WC gives the (001) surface of DyNiIn2 (Cmcm) (3.7 Å film) (remark: doubtful: it includes the strain energy of another functional's geometry) a specific surface energy of 1.33 J m-2.
HSE predicts that the (100) surface of InGa4P5 (I-4m2) (3.9 Å film) has a calculated lowest direct band-gap energy E$_{dir}$ of 2.522 eV.
GGA-PBEsol predicts that the neutral point defect v$_\text{Ru}$ in tetragonal RuPt$_{2}$ intermetallic (I4/mmm) (cell size N$_{atoms}$ = 27) has a mean density of states in a window of roughly ±0.4 eV centred on E$_{F}$ of 1.223 states/eV per atom.
GGA-PBEsol predicts that a (010)-oriented surface of orthorhombic CaCuIn$_{2}$ intermetallic (Cmcm) (film 16.0 angstroms in thickness) has a work function φ of 3.02 eV.
GGA-PBEsol gives the (10-10) surface of CaZnO2 (P3121) (15.7 Å film) a CBM depth below vacuum of 2.45 eV.
HSE gives the point defect Cl$_\text{Se}$ in tetragonal francium lithium mercury selenide FrLiHgSe$_{2}$ (I$\bar{4}$m2) (1 in every 10 substituted) (remark: doubtful: it includes the strain energy of another functional's geometry) a substitution energy E$_{sub}$ of 0.15 eV.
SG4 gives the neutral point defect Sc$_\text{Ag}$ (next to 5 Ag, 3 Sc and 2 Y) in orthorhombic YScAg$_{4}$ intermetallic (Cmmm) (36-atom cell, μ$_{i}$ = μ$_{i}$(pure element)) (remark: doubtful: it includes the strain energy of another functional's geometry) an E$_{form}$ of 1.06 eV.
r²SCAN gives a chlorine-for-nitrogen substitution (ClN) (site 1 of 2) in Ti4AuN3 (P6_3/mmc) (16.7% Cl doping) a unit-cell edge length a of 3.031 Å, a lattice parameter c of 24.57 Å, an average of the 6 shortest interatomic distances from the doping site of 2.682 Å and a volume change per atom of 7.333 %.
r²SCAN predicts that tetragonal Ti$_{6}$MoFe intermetallic (I4/mmm) has a unit-cell edge length a of 4.358 Å and a lattice parameter c of 13.29 Å.
GGA-PBEsol gives Bi substituting for S (next to 1 Cd and 3 Mg) in Mg3Cd4S4Se3 (P1) (1 in 8) a cell spin magnetic moment of 0.998 Bohr magnetons and a highest spin moment of any atom of 0.306 Bohr magnetons.
r²SCAN+D3(BJ)+SOC predicts that a neutral vanadium-on-Ti antisite defect in tetragonal TiV$_{2}$Sn intermetallic (P4$_{2}$/mmc) (32-atom cell, μ$_{i}$ = μ$_{i}$(pure element)) has an E$_{form}$ of 0.05 eV.
r²SCAN gives a (010) film of RuCuO4 (about 9 Å thick ({100} on the underlying tetragonal axes), with N for the outermost O) a work function φ of 6.17 eV.